| Formula | Symmetry | System | Functional | Remark | Result | experiment |
|---|---|---|---|---|---|---|
| rhombohedral ScInSeS | R3m, #160 | - | DFT-HSE06 | - | high-frequency relative permittivity 9.25; RI 3.04; optical anisotropy Δn 0.091; sub-gap reflectivity R 0.255; α$_e$ 17.1 Å³ per formula unit | - |
| orthorhombic lithium aluminum selenide | Pna2$_1$, #33 | - | DFT-r2SCAN | - | frequency of the highest polar LO mode 421 cm^-1 | - |
| monoclinic Bi$_2$CoMnO$_6$ | C2/c, #15 | - | r2SCAN+U | - | average self-force constant of Bi 176 N/m; average self-force constant of Co 162 N/m; average self-force constant of Mn 419 N/m; average self-force constant of O 163 N/m | - |
| AgGaTeSe | Cc | - | HSE06+SOC | - | carrier concentration n = p in the undoped material at 600 K 8.1e+13 cm^-3; carrier concentration n = p in the undoped material at 900 K 9.1e+15 cm^-3 | - |
| rhombohedral NiPtF$_6$ | R-3, #148 | - | r2SCAN+U | - | saturation magnetization 0.24 T | saturation moment per atom 0.136 μB (LiSbF6 type, 4.2 K, magnetization vs 1/H) |
| monoclinic copper(II) hydrogen selenite | P2$_1$/c, #14 | at 300 K | r2SCAN+rVV10 | - | phonon frequency at which cumulative κ$_{lat}$ reaches 50% of the total 43 cm^-1; phonon frequency at which cumulative κ$_{lat}$ reaches 90% of the total 208 cm^-1 | - |
| monoclinic AgMo$_3$O$_6$(PO$_4$)$_2$ | P2$_1$/m, #11 | - | r2SCAN+U and HSE06 | - | ε(0) 11.2 | - |
| KTiPSe5 | C2/m | electrons | HSE06+SOC | - | thermoelectric power (TEP) at 600 K with doping of 1e+18 per cubic centimetre -670 uV/K; thermoelectric power (TEP) at 600 K with doping of 1e+19 per cubic centimetre -472 uV/K; thermoelectric power (TEP) at 600 K with doping of 1e+20 per cubic centimetre -273 uV/K; thermoelectric power (TEP) at 600 K with doping of 1e+21 per cubic centimetre -69 uV/K | - |
| stillwellite-type LaSiBO$_5$ | P3$_1$, #144 | at 300 K | DFT-r2SCAN | - | phonon frequency at 50% of cumulative κ$_{lat}$ (grain size 100 nm) 74 cm^-1; phonon frequency at 90% of cumulative κ$_{lat}$ (grain size 100 nm) 478 cm^-1 | - |
| hexagonal DyCuPb | P6$_3$mc, #186 | mobile holes (h⁺) | DFT-HSE06 | - | thermoelectric power (TEP) at 300 K with doping of 1e+18 per cubic centimetre -11 uV/K; thermoelectric power (TEP) at 300 K with doping of 1e+19 per cubic centimetre -11 uV/K; thermoelectric power (TEP) at 300 K with doping of 1e+20 per cubic centimetre -10 uV/K; thermoelectric power (TEP) at 300 K with doping of 1e+21 per cubic centimetre 2 uV/K | - |
| trigonal ytterbium(II) iodide | P-3m1, #164 | - | r2SCAN+SOC | The undoped crystal's own electrons and holes change the coefficient by 10 μV/K or more up to 10¹⁹ per cm³ at 300 K, up to 10²¹ at 600 K and up to 10²¹ at 900 K, and the second set's often at heavier doping and lower temperature too. Those values, of which some even have their sign reversed, hang on the gap, and on giving electrons and holes the same relaxation time. r2SCAN usually makes a gap too narrow. HSE06 gives these bands a gap of 2.43 eV; The holes are so heavy that they may hop rather than move in bands, which the calculation assumes | relaxation-time-normalized electrical conductivity of the undoped crystal parallel to the a axis at 300 K 0.031 ×10¹⁸ per Ω m s; relaxation-time-normalized electrical conductivity of the undoped crystal parallel to the a axis at 600 K 3.1 ×10¹⁸ per Ω m s; relaxation-time-normalized electrical conductivity of the undoped crystal parallel to the a axis at 900 K 15 ×10¹⁸ per Ω m s; intrinsic electrical conductivity in the c direction divided by the relaxation time at 300 K 0.0052 ×10¹⁸ per Ω m s; intrinsic electrical conductivity in the c direction divided by the relaxation time at 600 K 0.42 ×10¹⁸ per Ω m s; intrinsic electrical conductivity in the c direction divided by the relaxation time at 900 K 1.5 ×10¹⁸ per Ω m s | - |
| trigonal MgZnSeS | P3m1, #156 | - | DFT-r2SCAN | - | spontaneous polarisation 55.2 μC/cm²; upper limit of the energy barrier to polarisation reversal 132 meV atom⁻¹; potential-well depth of the polar phase (upper limit) 132 meV atom⁻¹; upper bound on the ideal switching field 30.9 MV/cm; energy difference ΔE (non-polar reference minus polar structure) 132 meV atom⁻¹ | - |
| tetragonal RbKCa$_2$Sb$_2$ | P4mm, #99 | at 300 K | r2SCAN+rVV10 | - | κ$_{ph}$ ∥ a 1.5 W/(m K); lattice thermal conductivity κ$_l$ in the b direction 1.5 W/(m K); lattice thermal conductivity along [001] 0.76 W/(m K) | - |
| monoclinic SnH$_5$C$_2$PO$_3$ | Cc, #9 | - | r2SCAN+rVV10 and r2SCAN | - | C44 11.6 GPa; C55 23.9 GPa; C66 5.5 GPa; C15 5.3 GPa; C25 5.1 GPa; C35 7.3 GPa | - |
| cubic Ho$_3$Cu$_3$Sb$_4$ | I-43d, #220 | at 300 K | DFT-r2SCAN | - | median mean free path of heat carriers 37 nm; median heat-carrier speed 2.2 km/s; median phonon lifetime (heat-carrying modes) 16 ps | - |
| orthorhombic cobalt diantimonide | - | mobile holes (h⁺) | HSE06+SOC | - | thermoelectric power (TEP) at 900 K with doping of 1e+18 per cubic centimetre -1 uV/K; thermoelectric power (TEP) at 900 K with doping of 1e+19 per cubic centimetre -1 uV/K; thermoelectric power (TEP) at 900 K with doping of 1e+20 per cubic centimetre -1 uV/K; thermoelectric power (TEP) at 900 K with doping of 1e+21 per cubic centimetre 1 uV/K | - |